Calculated properties

## Na4CdOF4 in P4/mmm, temperature: 300
PET-OMAD, anharmonic (SCPH), on a structure that the potential relaxed and DFT didn't results
degree of anharmonicity σ at room temperature from SCPH with a machine-learning interatomic potential, neglecting zero-point vibrations: 0.32